- SrAcZn2 (Fm-3m): r²SCAN mean Bader charge on strontium atoms 1.24 e, mean Bader charge on actinium atoms 1.24 e, mean Bader charge on zinc atoms -1.24 e
- C9H5ClFNO2S (No. 14): r2SCAN+rVV10 mean Bader charge on carbon atoms 0.18 e, mean Bader charge on hydrogen atoms 0.11 e, mean Bader charge on oxygen atoms -1.33 e, mean Bader charge on nitrogen atoms -1.29 e, mean Bader charge on sulfur atoms 2.76 e, mean Bader charge on chlorine atoms -0.26 e
- V3Si2 (P4/mbm): r²SCAN mean Bader charge on vanadium atoms 0.77 e, mean Bader charge on silicon atoms -1.16 e
- CeRhIrGe2 (No. 129): r²SCAN mean Bader charge on cerium atoms 1.62 e, mean Bader charge on rhodium atoms -0.64 e, mean Bader charge on iridium atoms -1.35 e, mean Bader charge on germanium atoms 0.19 e
- Ba2RhSbN (P4/mmm): r2SCAN+rVV10 mean Bader charge on barium atoms 1.30 e, mean Bader charge on rhodium atoms -0.09 e, mean Bader charge on antimony atoms -1.28 e, mean Bader charge on nitrogen atoms -1.22 e
- Ba2SrInO (No. 123): r2SCAN+rVV10 mean Bader charge on barium atoms 1.13 e, mean Bader charge on strontium atoms 1.30 e, mean Bader charge on indium atoms -2.04 e, mean Bader charge on oxygen atoms -1.52 e
- Zr4IrCu3 (R-3m): r²SCAN mean Bader charge on zirconium atoms 1.41 e, mean Bader charge on iridium atoms -2.40 e, mean Bader charge on copper atoms -1.08 e
- Cs5Au4I (P4/mmm): r²SCAN mean Bader charge on cesium atoms 0.78 e, mean Bader charge on gold atoms -0.78 e, mean Bader charge on iodine atoms -0.80 e
- La2RhS (Cmcm): r2SCAN+rVV10 mean Bader charge on lanthanum atoms 1.46 e, mean Bader charge on rhodium atoms -1.41 e, mean Bader charge on sulfur atoms -1.51 e
- B2S3 (Cc): r²SCAN mean Bader charge on boron atoms 1.61 e, mean Bader charge on sulfur atoms -1.07 e
- YRu4Si2 (No. 136): r²SCAN mean Bader charge on yttrium atoms 1.74 e, mean Bader charge on ruthenium atoms -0.51 e, mean Bader charge on silicon atoms 0.15 e
- K3NaTl2Cl6 (C2/m): r2SCAN+rVV10 mean Bader charge on potassium atoms 0.85 e, mean Bader charge on sodium atoms 0.90 e, mean Bader charge on thallium atoms 0.71 e, mean Bader charge on chlorine atoms -0.81 e
- BaLaAg2 (No. 123): r²SCAN mean Bader charge on barium atoms 1.11 e, mean Bader charge on lanthanum atoms 1.35 e, mean Bader charge on silver atoms -1.23 e
- SrZnO2 (Pnma): r²SCAN mean Bader charge on strontium atoms 1.58 e, mean Bader charge on zinc atoms 1.21 e, mean Bader charge on oxygen atoms -1.39 e
- C36 TaZn2 (No. 194): r²SCAN mean Bader charge on tantalum atoms 0.62 e, mean Bader charge on zinc atoms -0.31 e
- MgFe4(PO4)4 (P1): r2SCAN+U mean Bader charge on magnesium atoms 1.77 e, mean Bader charge on iron atoms 1.74 e, mean Bader charge on phosphorus atoms 3.89 e, mean Bader charge on oxygen atoms -1.52 e
- Pd8Zn2As (No. 71): r²SCAN mean Bader charge on palladium atoms -0.17 e, mean Bader charge on zinc atoms 0.54 e, mean Bader charge on arsenic atoms 0.27 e
- Pd2AgSb (No. 225): r²SCAN mean Bader charge on palladium atoms -0.26 e, mean Bader charge on silver atoms 0.11 e, mean Bader charge on antimony atoms 0.42 e
- Ba3CuFe2O9 (No. 12): r2SCAN+U mean Bader charge on barium atoms 1.59 e, mean Bader charge on copper atoms 1.28 e, mean Bader charge on iron atoms 1.93 e, mean Bader charge on oxygen atoms -1.10 e
- PbSnPoSe (R3m): r2SCAN+rVV10 mean Bader charge on lead atoms 0.78 e, mean Bader charge on tin atoms 0.72 e, mean Bader charge on polonium atoms -0.60 e, mean Bader charge on selenium atoms -0.90 e
- K3Cr3TiO8 (No. 166): r2SCAN+U mean Bader charge on potassium atoms 0.84 e, mean Bader charge on chromium atoms 1.84 e, mean Bader charge on titanium atoms 2.35 e, mean Bader charge on oxygen atoms -1.29 e
- K3Li2RuF9 (No. 164): r²SCAN mean Bader charge on potassium atoms 0.90 e, mean Bader charge on lithium atoms 0.92 e, mean Bader charge on ruthenium atoms 2.17 e, mean Bader charge on fluorine atoms -0.74 e
- Sc6NS2 (No. 14): r²SCAN mean Bader charge on scandium atoms 0.96 e, mean Bader charge on nitrogen atoms -2.02 e, mean Bader charge on sulfur atoms -1.87 e
- ordered ZnSe0.2S0.8 (No. 119): r²SCAN mean Bader charge on zinc atoms 0.94 e, mean Bader charge on selenium atoms -0.84 e, mean Bader charge on sulfur atoms -0.96 e